| Compound | Space group | System | Functional | Remark | Specific surface energy [J m⁻²] | observed |
|---|---|---|---|---|---|---|
| NbPS | Immm | (001) surface, 12.0 Å film | r2SCAN | doubtful: it includes the strain energy of another functional's geometry | 1.34 | - |
| CoNiAs2 | P-3m1 | (11-20) surface, 3.6 Å film | vdW-DF-C09 | doubtful: it includes the strain energy of another functional's geometry | 1.06 | - |
| orthorhombic ordered TaAs₀.₅P₀.₅ | Imm2 | (010) surface, 10.2 Å thick film | PET-MAD-S 1.6 (machine-learned potential) | - | 2.70 | - |
| trigonal magnesium germanium nitride | P3m1 | (11-20) surface, 8.1 Å thick film | PBE | - | 1.06 | - |
| FeGa3 | P42/mnm | (001) surface, 16.4 Å film | PET-OMat-S (machine-learned potential) | - | 1.51 | - |
| orthorhombic magnesium metasilicate | Pnma | (001) surface, 4.8 Å thick film | CHGNet 0.3.0 (machine-learned potential) | - | 0.84 | - |
| D019 Fe₃Ga | - | (0001) surface, 6.2 Å thick film | r2SCAN | doubtful: it includes the strain energy of another functional's geometry | 1.87 | - |
| trigonal AgInSn | P3m1 | (11-20) surface, 5.0 Å thick film | PBEsol | - | 0.56 | - |
| NaH | Fm-3m | (001) surface, 21.5 Å film | rSCAN | doubtful: it includes the strain energy of another functional's geometry | 0.24 | - |
| monoclinic CuAl₃ | C2/m | (010) surface, 9.8 Å thick film | r2SCAN | - | 1.02 | - |
| hexagonal ordered Zr₀.₅Ti₀.₅N | P-6m2 | (11-20) surface, 6.1 Å thick film | vdW-DF-cx | doubtful: it includes the strain energy of another functional's geometry | 3.06 | - |
| orthorhombic lanthanum orthotantalate | - | (010) surface, 22.0 Å thick film | PBE | doubtful: it includes the strain energy of another functional's geometry | 0.77 | - |
| fcc titanium | - | (111) surface, 9.5 Å thick film | CHGNet 0.3.0 (machine-learned potential) | - | 0.62 | Ti (P63/mmc): mean surface energy = 1.7 J/m² |
| monoclinic AlBN₂ | Cm | (010) surface, 6.7 Å thick film | r2SCAN | - | 2.23 | - |
| orthorhombic CoFe | Cmmm | (010) surface, 4.0 Å thick film | LDA | doubtful: it includes the strain energy of another functional's geometry | 2.75 | - |
| orthorhombic TiTaS₂ | Imm2 | (100) surface, 6.6 Å thick film | PBEsol | doubtful: it includes the strain energy of another functional's geometry | 1.81 | - |